Computed values

Task: estimate the r2SCAN meta-GGA result for the (001) surface of YAgTe2 (space group P-421m).
Answer: surface energy 0.37 J/m2